GGA-PBEsol gives monoclinic Co₂InP (space group P2₁, #4) a mean distance d_avg of the 13 nearest atoms from the P site of 2.739 Å.